| Crystal | Symmetry | System | Method | Remark | Result |
|---|---|---|---|---|---|
| Cu3CoTi4 | P4mm | - | DFT-r2SCAN | - | mean atomic volume 13.8 Å³/atom |
| Sn7STe6 | R-3m | - | revPBE0+SOC | doubtful: the gap is so narrow that the bands may be crossed or inverted | calculated lowest direct bandgap 0.117 eV |
| TlF | P4/nmm | at 2 GPa | DFT (LDA) | - | calculated lowest direct bandgap 2.529 eV |
| CaMn2As2 | P-3m1 | - | HISS | not the ground state; doubtful | calculated Eg 0.57 eV |
| KYSeS | C2/m | - | r2SCAN+D3(BJ) | doubtful: it includes the strain energy of another functional's geometry | formation energy from the elements -2.14 eV atom⁻¹ |
| Sn2AgMgSr | I-4m2 | [001] axis strained by +3%, remaining dimensions unchanged | HSE03 | - | minimum optical phonon frequency ω_min at the Γ point (imaginary modes negative) 45.25 1/cm |
| Sb3GaP4 | Pm | - | DFT-HSE06 | - | density of states N(E) averaged over approximately EF ± 0.2 eV 0.246 states/eV per atom |
| AlInO3 | R-3 | - | DFT-PBEsol | - | formation energy from the elements -2.36 eV atom⁻¹ |